Simulation summary

Ca2TiO3F2 in P4/nmm; GGA-PBEsol; m<sub>h</sub>* (harmonic average over directions): 1.408 m₀
monoclinic vanadium dioxide in P2<sub>1</sub>/c; GGA-PBEsol; net spin moment: 0.3 μB/atom